Computed values

harmonic transition-state theory on RPBE//rev-vdW-DF2 predicts that the reaction Ir(C2H4)2(Cp)* → Ir(C2H4)(Cp)* + C2H4* on Si-terminated IrSi(011) (axes b < a < c) (remark: the saddle has no imaginary mode on a rigid slab; the reactant is unbound in this method, so this means little) has a log10 of the forward rate constant in s⁻¹ (200 °C) of 11.3, a log10 of the forward rate constant in s⁻¹ (300 °C) of 12.1 and a log10 of the forward rate constant in s⁻¹ (400 °C) of 12.6.
harmonic transition-state theory on optB88-vdW//rev-vdW-DF2 gives the surface reaction RhCl(PF3)2_ads → Rh(PF3)2_ads + Cl_ads on Rh(211) with 5.6 × 10¹⁴ cm⁻² of preadsorbed Cl (1.78 nm² of surface per periodic cell) (remark: the same calculation in rev-vdW-DF2 missed its lab check on clean surfaces' barriers; a bond is so stretched that an adsorbate may be little more than its pieces; an adsorbed state may be short-lived; it may split as it lands; the saddle has no imaginary mode on a rigid slab; may be too fast, as any rise to the separated fragments isn't counted) a log10 of the forward rate constant in s⁻¹ (200 °C) of 10.1, a log10 of the forward rate constant in s⁻¹ (300 °C) of 10.5 and a log10 of the forward rate constant in s⁻¹ (400 °C) of 10.8.
harmonic transition-state theory on r2SCAN+rVV10//rev-vdW-DF2 predicts that the reaction Ru(hfac)2(CO)2* + O* → Ru(hfac)2(CO)* + CO2* on Ru(0001) (hfac: hexafluoroacetylacetonate) (remark: the same calculation in rev-vdW-DF2 missed its lab check on barriers; a lower path, on which other bonds change too, may exist) has a log10 of the forward rate constant in s⁻¹ (200 °C, per site at unit coverages) of -10.9, a log10 of the forward rate constant in s⁻¹ (300 °C, per site at unit coverages) of -6.6, a log10 of the forward rate constant in s⁻¹ (400 °C, per site at unit coverages) of -3.7 and a log10 of the backward rate constant in s⁻¹ (300 °C, per site at unit coverages) of -9.5.
harmonic transition-state theory on RPBE//rev-vdW-DF2 predicts that Br elimination from adsorbed SiHBr3 to adsorbed SiHBr2 on Si-terminated ZrSi2(021) (lattice axes c < a < b) (remark: the saddle is mainly another motion than the bond's breaking; the reactant is unbound in this method, so this means little) has a log10 of the forward rate constant in s⁻¹ (200 °C) of 8.8, a log10 of the forward rate constant in s⁻¹ (300 °C) of 9.4 and a log10 of the forward rate constant in s⁻¹ (400 °C) of 9.8.
harmonic transition-state theory on r2SCAN+rVV10//rev-vdW-DF2 gives the reaction Ta(NH3)Cp2* → TaCp2* + NH3* on N-terminated ε-TaN(10-11) (remark: the same calculation in rev-vdW-DF2 missed its lab check on barriers) a log10 of the forward rate constant in s⁻¹ (200 °C) of 5.4, a log10 of the forward rate constant in s⁻¹ (300 °C) of 7.0, a log10 of the forward rate constant in s⁻¹ (400 °C) of 8.1 and a log10 of the backward rate constant in s⁻¹ (300 °C, per site at unit coverages) of -2.6.
harmonic transition-state theory on r2SCAN+rVV10//rev-vdW-DF2 gives the reaction IrCl(CO)3* → IrCl(CO)2* + CO* on Ir(111) precovered with 5.8 CO per nm² (1.03 nm² cell) (remark: the same calculation in rev-vdW-DF2 missed its lab check on clean surfaces' barriers; the layer rearranges into a higher form than its reference, and a lower one may exist; may be too fast, as any rise to the separated fragments isn't counted) a log10 of the forward rate constant in s⁻¹ (200 °C) of 10.1, a log10 of the forward rate constant in s⁻¹ (300 °C) of 10.5, a log10 of the forward rate constant in s⁻¹ (400 °C) of 10.8 and a log10 of the reaction probability per collision from the gas (300 °C, if the layer doesn't block it) of 0.0.
harmonic transition-state theory on optB88-vdW//rev-vdW-DF2 predicts that the reaction Al(C2H5)3* → Al(C2H5)2* + C2H5* on Al/Ru-terminated RuAl(110) (remark: the same calculation in rev-vdW-DF2 missed its lab check on barriers) has a log10 of the forward rate constant in s⁻¹ (200 °C) of 9.0, a log10 of the forward rate constant in s⁻¹ (300 °C) of 9.8, a log10 of the forward rate constant in s⁻¹ (400 °C) of 10.3, a log10 of the backward rate constant in s⁻¹ (300 °C, per site at unit coverages) of 7.8 and a log10 of the reaction probability per collision from the gas (300 °C) of 0.0.
harmonic transition-state theory on r2SCAN+rVV10//rev-vdW-DF2 predicts that the dissociation of adsorbed Al(CH2CHCH2)(CH3)2 into adsorbed Al(CH3)2 and CH2CHCH2 on the Al-terminated NiAl(100) surface (remark: the same calculation in rev-vdW-DF2 missed its lab check on barriers; no saddle was found on the path; further bonds break past the saddle) has a log10 of the forward rate constant in s⁻¹ (200 °C) of 12.4, a log10 of the forward rate constant in s⁻¹ (300 °C) of 12.7, a log10 of the forward rate constant in s⁻¹ (400 °C) of 13.0, a log10 of the backward rate constant in s⁻¹ (300 °C, per site at unit coverages) of 6.6 and a log10 of the reaction probability per collision from the gas (300 °C) of 0.0.
harmonic transition-state theory on r2SCAN+rVV10//rev-vdW-DF2 predicts that the reaction Co(acac)3* → Co(acac)2* + acac* on Si-terminated CoSi2(111) precovered with 4.0 Si per nm² (1.49 nm² cell, acac: acetylacetonate) (remark: the same calculation in rev-vdW-DF2 missed its lab check on clean surfaces' barriers; DFT didn't follow the whole path) has a log10 of the forward rate constant in s⁻¹ (200 °C) of 8.5, a log10 of the forward rate constant in s⁻¹ (300 °C) of 9.1, a log10 of the forward rate constant in s⁻¹ (400 °C) of 9.6 and a log10 of the reaction probability per collision from the gas (300 °C) of 0.0.
harmonic transition-state theory on rev-vdW-DF2 gives the splitting of surface-bound CH3F into surface-bound CH3 and one fluorine adatom on the nickel/silicon-terminated (010) face of NiSi (b the shortest axis, c the longest) (remark: this method missed its lab check on barriers; a structure isn't fully relaxed) a log10 of the forward rate constant in s⁻¹ (200 °C) of 7.5, a log10 of the forward rate constant in s⁻¹ (300 °C) of 8.4, a log10 of the forward rate constant in s⁻¹ (400 °C) of 9.0, a log10 of the backward rate constant in s⁻¹ (300 °C, per site at unit coverages) of -13.8 and a log10 of the reaction probability per collision from the gas (300 °C) of -4.2.
harmonic transition-state theory on r2SCAN+rVV10//rev-vdW-DF2 gives the reaction Al(CH3O)(CH3)2* → Al(CH3O)(CH3)* + CH3* on Al-terminated D023-ZrAl3(110) (remark: the same calculation in rev-vdW-DF2 missed its lab check on barriers; no saddle, as the path falls straight to the products) a log10 of the forward rate constant in s⁻¹ (200 °C) of 13.0, a log10 of the forward rate constant in s⁻¹ (300 °C) of 13.1, a log10 of the forward rate constant in s⁻¹ (400 °C) of 13.1, a log10 of the backward rate constant in s⁻¹ (300 °C, per site at unit coverages) of 11.8 and a log10 of the reaction probability per collision from the gas (300 °C) of 0.0.
harmonic transition-state theory on optB88-vdW//rev-vdW-DF2 predicts that the reaction HfH(cyclo[CCHCHCHCH])Cp(NH)* → Hf(cyclo[CCHCHCHCH])Cp(NH)* + H* on Hf/N-terminated HfN(100) (remark: the same calculation in rev-vdW-DF2 missed its lab check on barriers) has a log10 of the forward rate constant in s⁻¹ (200 °C) of 6.3, a log10 of the forward rate constant in s⁻¹ (300 °C) of 7.5, a log10 of the forward rate constant in s⁻¹ (400 °C) of 8.3 and a log10 of the backward rate constant in s⁻¹ (300 °C, per site at unit coverages) of 10.3.
harmonic transition-state theory on r2SCAN+rVV10//rev-vdW-DF2 predicts that SiH2Cl2* scission to SiHCl2* + H* on Si-terminated PtSi (011) (axis convention b < a < c) precovered by 6.3 Cl nm⁻² (1.58 nm² of surface per periodic cell) (remark: the same calculation in rev-vdW-DF2 missed its lab check on clean surfaces' barriers; the surface itself rearranges) has a log10 of the forward rate constant in s⁻¹ (200 °C) of 1.3, a log10 of the forward rate constant in s⁻¹ (300 °C) of 3.1, a log10 of the forward rate constant in s⁻¹ (400 °C) of 4.3, a log10 of the backward rate constant in s⁻¹ (300 °C, per site at unit coverages) of 4.6 and a log10 of the reaction probability per collision from the gas (300 °C, if the layer doesn't block it) of -10.6.
harmonic transition-state theory on optB88-vdW//rev-vdW-DF2 gives the surface reaction SiI2N(CH3)2* → N(CH3)2* + SiI2* on tetragonal MoSi2(110) (Mo/Si termination) (remark: the same calculation in rev-vdW-DF2 missed its lab check on barriers; an adsorbate has partly split; the barrier may be far too high, as the path may not begin at the reactant's lowest pose) a log10 of the forward rate constant in s⁻¹ (200 °C) of -0.2, a log10 of the forward rate constant in s⁻¹ (300 °C) of 2.0 and a log10 of the forward rate constant in s⁻¹ (400 °C) of 3.5.
harmonic transition-state theory on RPBE//rev-vdW-DF2 predicts that the reaction H2* → 2 H* on Al-terminated Al3Ta(110) precovered with 21.5 H per nm² (1.4 nm² of surface per periodic cell) (remark: the barrier may be too high, as the path starts above the reactants' lowest state; the layer rearranges into a higher form than its reference, and a lower one may exist; the layer is metastable) has a log10 of the forward rate constant in s⁻¹ (200 °C) of -4.7, a log10 of the forward rate constant in s⁻¹ (300 °C) of -2.1, a log10 of the forward rate constant in s⁻¹ (400 °C) of -0.3 and a log10 of the reaction probability per collision from the gas (300 °C, if the layer doesn't block it) of -15.2.
harmonic transition-state theory on r2SCAN+rVV10//rev-vdW-DF2 predicts that the reaction MoH2(EtCp)2* → MoH2(cyclo[C(CHCH3)CHCHCHCH])(EtCp)* + H* on Mo(110) (remark: the same calculation in rev-vdW-DF2 missed its lab check on barriers; an adsorbate's ring lies on the surface, and has nearly left its metal; it probably has a faster way to split) has a log10 of the forward rate constant in s⁻¹ (200 °C) of 10.7, a log10 of the forward rate constant in s⁻¹ (300 °C) of 11.1, a log10 of the forward rate constant in s⁻¹ (400 °C) of 11.3 and a log10 of the backward rate constant in s⁻¹ (300 °C, per site at unit coverages) of 2.7.